Calculated properties

| compound | symmetry | theory | result |
|---|---|---|---|
| Os/Co$_2$/Re$_1$/Ag$_1$ stack under −0.2% strain | - | spin-polarised PBEsol | work function 4.82 eV; work per unit area to detach the cap 6.65 J m⁻² |
| Ag(100)\|MgO\|NiO\|NiO at +1.3% strain | - | VASP (PBE+U) | work function 3.67 eV; ordering energy (ΔE$_{ord}$) 46.4 meV; separation work 0.384 J m⁻² |
| Au(100)\|MgO\|MnO\|MnO at +2% strain | - | VASP (PBE+U) | work function 3.41 eV; ordering energy (ΔE$_{ord}$) 56.1 meV; film force per width F/w -4.05 N/m; separation work 0.508 J m⁻² |
| Sc4C2PI | R-3m | r²SCAN+rVV10, for its lowest face | work function 4.15 eV |
| Ru/Co$_3$/Cu$_1$/Ag$_1$ stack under +0.5% strain | - | spin-polarised PBEsol | work function 4.61 eV; work per unit area to detach the cap 3.80 J m⁻² |
| Pd(100)\|NiO\|MgO at +1.2% strain | - | VASP (PBE+U) | work function 3.21 eV; ordering energy (ΔE$_{ord}$) 63.9 meV; separation work 0.783 J m⁻² |
| NiO/MnO/MgO/Au(100) at −1.5% strain | - | Our DFT code (r²SCAN) | work function 3.82 eV; ordering energy (ΔE$_{ord}$) 33.3 meV; film force per width F/w -2.47 N/m; separation work 1.48 J m⁻² |
| Ag$_1$-capped Co$_3$ on Pt | - | Quantum ESPRESSO (ultrasoft) | work function 4.63 eV |
| Pd/Co3/Re2 at −1.5% strain | - | Quantum ESPRESSO (ultrasoft) | work function 5.38 eV; work per unit area to detach the cap 5.40 J m⁻² |
| Mo(100)\|CaO\|MnO at −2% strain | - | VASP (PBE+U) | work function 2.48 eV; ordering energy (ΔE$_{ord}$) 13.1 meV; film force per width F/w -9.35 N/m; separation work 1.86 J m⁻² |